First-principles data

- free-standing (101)-oriented anatase TiO$_{2}$ film (I41/amd, 6 cation layers thick), 2×1 cell, bare, doped with 2 N for O and 1 O vacancy per 39 Å² cell, dopants in the outermost cation layer: one-shot HSE06 on r2SCAN+rVV10 orbitals and geometries (remark: not checked against measurements) solution energy with NH$_{3}$ consumed and H$_{2}$O released 2.357 eV per N
- free-standing (101) slab of tetragonal (P42/nmc) HfO$_{2}$ with 6 cation layers, indexed on a 3.6 × 3.6 × 5.2 Å cell, with 2 H2O taken up on each face, doped with 2 N for O and 1 O vacancy per 45 Å² cell, dopants in the middle layers: r2SCAN+rVV10 (remark: not checked against measurements) solution energy with NH$_{3}$ consumed and H$_{2}$O released 2.619 eV per N